Ba3Pd2P4 (C2/m) | DFT-PBEsol | mean Pd-site bond distance (CN = 3) 2.403 Å